Simulation summary

When AlBP2 (space group R3m, #160) (at 8 GPa) is calculated with HSE06, the calculated band gap is 1.0 eV.

We ran HSE06 on ScYSi (space group I4/mmm, #139) and found that its calculated band gap is 0.0 eV.